DFT results

crystal  space group  case  theory  remark  result
first transition state in the aqueous cleavage of the W-N bond of WO2(OH)-NHWO2OH (a cluster model of the oxidised surface of a nitride of W) by HF with H3O⁺  -  3 further explicit waters, etchant at 1 mol/L, its parts already together, a path on which the metal first binds the new group; at this point: W-F forms and H transfer  B3LYP-D4/C-PCM  -  distance between the central W and the leaving N 2.193 Å; abs(ν_imag) 169 cm^-1; bond-forming W–F distance 2.297 Å; angle between the forming bond and the leaving-group bond 86 °
dissociation step *Hf(HI)NI2 → *HfNI2 + *HI on the (100) facet of HfN terminated by both Hf and N  -  -  r2SCAN+rVV10//rev-vdW-DF2  the same calculation in rev-vdW-DF2 missed its lab check; freeing the products takes more than this barrier; a reactant or product has no intact minimum  transition-state energy relative to the adsorbed reactant 0.20 eV
reaction SiH3CH3* → CH3* + SiH3* on Si-terminated PtSi(011) (axes b < a < c) precovered with 3.8 CH3 per nm²  -  in-plane cell area 1.58 nm²  RPBE//rev-vdW-DF2  it binds differently on the clean surface  change in transition-state energy from the clean surface, with both energies relative to the gas 0.14 eV
CoAl  Pm-3m  randomly placed Co atoms on Al sites, 2.8 per 100 lattice sites, or 6% of the Al sites, begun with parallel moments, atoms at rest, averaged over directions, two spin channels in parallel  r2SCAN + Kubo-Greenwood on PBEsol geometries  spin mixing could raise it; this functional tends to overestimate metals' moments  residual resistivity ρ0 79.7 μΩ·cm; specific residual resistivity of the defects ρ0/c 28 μΩ cm per % of sites
CH3CH(CH3)NCC* on Co/Si-terminated CoSi2(110)  -  -  RPBE//rev-vdW-DF2  the same calculation in rev-vdW-DF2 missed its lab check  energy of formation from CH4(g), NH3(g) and H2(g) 7.21 eV
amorphous In-Ga-Zn oxide (In:Ga:Zn = 5:1:6)  -  Zn atom (bonded to 4 O; 2.75 Å from the defect) at an O vacancy holding two H (charge +2; as one H on metal and a hydroxyl; the missing O was bonded to 2 In and 1 Ga; nearest metals Ga at 1.8 Å, In at 2.3 Å, In at 2.4 Å, Zn at 3.4 Å and Zn at 3.7 Å)  LAK on r2SCAN geometries  such values missed their lab check; a learned potential made the glass; the sign means little, as η is near 1  zinc-67 quadrupolar coupling C_Q 18.5 MHz
In_i in amorphous La2Si2O7  -  q = +1, EF = Eg/2 above the VBM, average of the lowest-energy sites of all cells  r2SCAN meta-GGA  not checked against measurements; a learned potential made the glass  dissolution energy relative to bulk In 0.47 eV; solution energy relative to an isolated In atom -1.92 eV
zinc-blende GaAs  F-43m  interstitial Ta, charge +2, spin 3/2, about Td symmetry, nucleus: Ga with 4 As at 2.44 to 2.48 Å, 4.72 Å from the atom with the most spin, mean of 12 alike  PBEsol on HSE06 geometries  the isotropic part lacks core polarization  Fermi contact term for ⁶⁹Ga 11.6 MHz; axial hyperfine coupling constant b of ⁶⁹Ga (with A∥ = a + 2b) 0.56 MHz
Nb2N  P-31m  interstitial C, most stable site, C takes a site of N and pushes that atom out, C next to 6 Nb, host N displaced off the lattice sites, C taken from diamond  r2SCAN meta-GGA  not checked against measurements; the lowest interstitial has a host atom off its site, which may take a high barrier to reach; in the undisturbed crystal it would dissolve less, bind to vacancies more strongly and perhaps move faster  solution energy without ZPE correction -0.59 eV
amorphous In-Zn-O with In:Zn = 1:1  -  O atom (bonded to 1 In and 3 Zn; 2.58 Å from the defect) at an O vacancy (charge +2; the missing O was bonded to 2 In and 2 Zn; nearest metals In at 2.4 Å, In at 2.7 Å, Zn at 2.7 Å, Zn at 2.7 Å and Zn at 2.7 Å)  HSE06 on r2SCAN geometries  such values missed their lab check; a learned potential made the glass  ¹⁷O C_Q 1.82 MHz
the first intermediate in the aqueous cleavage of the Si-H bond of Si(OH)3-H by NH2O⁻  -  3 further explicit waters, etchant at 1 mol/L, associative path; at this point: adduct  ωB97M-V/SMD//B3LYP-D4  -  WBI(Si–H_leaving) 0.78; partial charge on the central Si from IAO population analysis 1.62 e; intrinsic atomic orbital (IAO) charge of the departing hydrogen -0.28 e
the second transition state in the aqueous cleavage of the Si-Si bond of Si(SiH3)2F-SiH3 (a cluster model of silicon) by NH2O⁻  -  3 further explicit waters, etchant at 1 mol/L, associative path; at this point: Si-O forms  ωB97M-V/SMD//B3LYP-D4  -  Wiberg index of the scissile Si–Si bond to the leaving group 0.82; partial charge on the central Si from IAO population analysis 0.84 e; intrinsic atomic orbital (IAO) charge of the departing silicon 0.21 e; Wiberg bond index of the forming Si–O bond 0.22
InGaZnO4 (IGZO)  P2/m  Mn dopant on a Ga site (MnGa), Ga and Zn ordered in rows, charge -1, spin 5/2, about Cs symmetry, nucleus: In with 6 O at 2.15 to 2.22 Å, 3.63 Å from the atom with the most spin, mean of 2 alike  PBEsol on HSE06 geometries  -  ¹¹⁵In nuclear quadrupole coupling constant 157 MHz; Voronoi atomic spin population ρ 0.004 electrons
initially bare wurtzite ZnO(10-10), after adsorbing 11.9 H per nm²  -  1.34 nm² cell  rev-vdW-DF2//r2SCAN+rVV10  a rebuilt layer, which a real surface needn't reach  vacuum level offset between the modified and unmodified surfaces (modified minus unmodified), referenced to the bulk-like region of the slab -1.12 eV
interstitial H in amorphous Sn-Zn oxide (Sn:Zn = 1:2)  -  154-atom sample no. 1, Fermi level at the conduction band minimum, against ½H2  HISS  a learned potential made the glass; not checked against measurements  formation energy at the most stable site in charge state +1 -0.94 eV; formation energy at the most stable site in charge state -1 (hydride only at charge -1) 0.14 eV
gas-phase protolysis NiCp(NO) + HCOOH → Ni(HCOO)(NO) + CpH  -  -  ωB97X-D3(BJ)  -  d(H–O) of the reacting bond in the second reactant 0.97 Å; BO_Mayer(H–O) of the reacting bond in reactant 2 0.95